Computed values

Formula; Space group; System; Functional; Result
NiAs-type TiSe; P63/mmc; Li substituting for Ti, 1 in 18; DFT-r2SCAN; density of states within about 0.4 eV of the Fermi level 0.732 states/eV per atom
FeCu4S4; I-42m; Sn substituting for Fe, 1 in 4; DFT-HSE06; "density of states within about 0.4 eV of the Fermi level 0.240 states/eV per atom; spin polarisation near the Fermi level 61.10 %; net spin moment of the cell 12 μB; largest spin moment on one atom 3.597 μB"
Sc3Pd2; R-3; Hf_Sc (10-fold site), substituted fraction x = 1/18; r2SCAN+SOC; density of states within about 0.4 eV of the Fermi level 1.009 states/eV per atom
Mg3Cu2Zn2P4; P-3m1; C substituting for P (3-fold site), 1 in 12; r2SCAN+SOC; density of states within about 0.4 eV of the Fermi level 0.092 states/eV per atom
Pd9Ag2Sn; P4/mmm; neutral He interstitial, 24-atom cell; DFT-PBEsol; density of states within about 0.4 eV of the Fermi level 0.828 states/eV per atom
BaZn3P3; Pm-3n; Cd_Zn, substituted fraction x = 1/12; DFT (LDA); density of states within about 0.4 eV of the Fermi level 0.189 states/eV per atom
Sn3Ge7Si6; Cm; Vac_Sn^0 (site 3 of 3), 32 atoms per supercell; HISS; density of states within about 0.4 eV of the Fermi level 0.093 states/eV per atom
Ni8In2Bi; P4/mmm; Vac_Ni^0 (site 3 of 3), 44 atoms per supercell; r2SCAN+rVV10; density of states within about 0.4 eV of the Fermi level 0.919 states/eV per atom
Y4Pd3Ge; Pmm2; neutral Y vacancy (next to 1 Ge and 6 Pd), 32-atom cell; r2SCAN+D3(BJ); density of states within about 0.4 eV of the Fermi level 0.545 states/eV per atom
Ti3HfCN3; Pm-3m; -; r2SCAN+SOC; density of states within about 0.4 eV of the Fermi level 0.372 states/eV per atom
HfMoCN; P31m; W_Mo (3-fold site), substituted fraction x = 1/9; r2SCAN+SOC; density of states within about 0.4 eV of the Fermi level 0.400 states/eV per atom
BaSbAs; P21/m; Sr_Ba, substituted fraction x = 1/8; r2SCAN+SOC; density of states within about 0.4 eV of the Fermi level 0.292 states/eV per atom
K2AuBr4; P4/mmm; Vac_Br^0, 28 atoms per supercell; DFT-HSE06; density of states within about 0.4 eV of the Fermi level 0.254 states/eV per atom
Mg9AgIn2; P4/mmm; -; DFT-r2SCAN; density of states within about 0.4 eV of the Fermi level 0.382 states/eV per atom
Fe3Co4; I4/mmm; -; DFT-r2SCAN; "density of states within about 0.4 eV of the Fermi level 0.411 states/eV per atom; spin polarisation near the Fermi level -36.90 %; largest spin moment on one atom 3.072 μB"
AlB2-type NbB2; -; -; DFT (LDA); density of states within about 0.4 eV of the Fermi level 0.347 states/eV per atom